First-principles data

amorphous tin zinc oxide (Sn:Zn = 2:1 in atomic ratio) with interstitial hydrogen was studied in HISS (remark: a learned potential made the glass; leaves out levels buried in the valence band), where its standard deviation over sites of the filled Kohn-Sham level of H (charge -1) equals 0.13 eV.

interstitial H in amorphous In-Ga-Sn oxide (In:Ga:Sn = 4:1:1) was studied in HSE06 (remark: a learned potential made the glass; probably too shallow; leaves out levels buried in the valence band), where its standard deviation over sites of the filled Kohn-Sham level of H (charge -1) equals 0.20 eV.